Calculated properties

Within r2SCAN+rVV10, a neutral Ag vacancy in CsAgHfTe3 in P21/m (Ag-rich) is found to have a formation energy of 0.63 eV. Within DFT (r2SCAN), a neutral vacant zirconium site in Zr-Co-Bi compound Zr$_8$Co$_7$Bi$_8$ in Pm (zirconium chemical potential at its upper limit) is found to have a formation energy of 0.04 eV. Within DFT (r2SCAN), a neutral vacant nitrogen site in barium hafnium nitride (BaHfN$_2$) in P4/nmm (nitrogen chemical potential at its upper limit) is found to have a formation energy of 3.60 eV. A neutral vacant sulfur site in Ca$_8$As$_2$S$_5$ in Cmc2$_1$ (sulfur chemical potential at its upper limit) was studied in DFT (r2SCAN), where its formation energy equals 5.27 eV. A neutral vacant oxygen site in Sc$_2$BAs$_3$O$_{12}$ in P6$_3$/m (oxygen chemical potential at its upper limit) was studied in DFT (r2SCAN), where its formation energy equals 2.57 eV. Within DFT (r2SCAN), a neutral vacant copper site in CuAlSi$_2$As$_4$ in Pmn2$_1$ (copper chemical potential at its upper limit) is found to have a formation energy of 0.58 eV. A neutral Fe vacancy in Fe2NiPt2Cu in Fdd2 (Fe-rich) was studied in DFT (r2SCAN), where its formation energy equals 1.78 eV. A neutral vacant oxygen site in In$_2$(TeO$_3$)$_3$ in P6$_3$/m (oxygen chemical potential at its upper limit) was studied in hybrid DFT (HSE06), where its formation energy equals 2.50 eV. A neutral O vacancy in Ba2AgBiO6 in Fm-3m (O-rich) was studied in r2SCAN+rVV10, where its formation energy equals 0.75 eV. A neutral vacant tellurium site in barium mercury telluride (Ba$_3$HgTe$_3$) in P4/nmm (tellurium chemical potential at its upper limit) was studied in r2SCAN+rVV10, where its formation energy equals 3.56 eV. Within DFT (r2SCAN), a neutral vacant nitrogen site in calcium protactinium nitride (Ca$_2$PaN$_3$) in C2/c (nitrogen chemical potential at its upper limit) is found to have a formation energy of 4.16 eV. Within DFT (r2SCAN), a neutral N vacancy in ZnIn6Al2SnN10 in P1 (N-rich) is found to have a formation energy of 0.29 eV. Within r2SCAN+rVV10, a neutral vacant silver site in B1 AgCl (silver chemical potential at its upper limit) is found to have a formation energy of 0.68 eV. A neutral vacant oxygen site in Cu$_{16}$Ta$_9$Nb$_6$WO$_{48}$ in C2 (oxygen chemical potential at its upper limit) was studied in DFT (r2SCAN), where its formation energy equals 4.79 eV. Within r2SCAN+rVV10, a neutral vacant selenium site in mercury tungsten selenide (Hg$_3$W$_8$Se$_{16}$) in P$\bar{3}$m1 (selenium chemical potential at its upper limit) is found to have a formation energy of 3.03 eV. Within DFT (r2SCAN), a neutral vacant oxygen site in MgZn$_{10}$Al$_{18}$HfO$_{40}$ in C2/m (oxygen chemical potential at its upper limit) is found to have a formation energy of 5.42 eV. A neutral vacant oxygen site in lead platinum iridium oxide (Pb$_4$PtIr$_3$O$_{14}$) in R$\bar{3}$m (oxygen chemical potential at its upper limit) was studied in DFT-PBEsol, where its formation energy equals 0.32 eV. A neutral vacant lutetium site in LuMgAlSiO$_6$ in Pc (lutetium chemical potential at its upper limit) was studied in DFT (r2SCAN), where its formation energy equals 13.60 eV. A neutral vacant oxygen site in zircon-type LuVO$_4$ in I4$_1$/amd (oxygen chemical potential at its upper limit) was studied in r2SCAN+rVV10, where its formation energy equals 5.79 eV. A neutral C vacancy in TaNbC in P-3m1 (C-rich) was studied in DFT (r2SCAN), where its formation energy equals 3.36 eV. A neutral Na vacancy in NaAg2Te2 in P-3m1 (Na-rich) was studied in DFT (r2SCAN), where its formation energy equals 2.35 eV. A neutral Ge vacancy in Ge5Te2S8 in I-4 (Ge-rich) was studied in DFT (r2SCAN), where its formation energy equals 1.04 eV. A neutral vacant selenium site in barium aluminum selenide (Ba$_2$AlSe$_3$) in R$\bar{3}$c (selenium chemical potential at its upper limit) was studied in r2SCAN+rVV10, where its formation energy equals 3.59 eV. Within DFT (r2SCAN), a neutral vacant sulfur site in NaBa$_2$SrCdAsS$_3$ in R3m (sulfur chemical potential at its upper limit) is found to have a formation energy of 4.36 eV.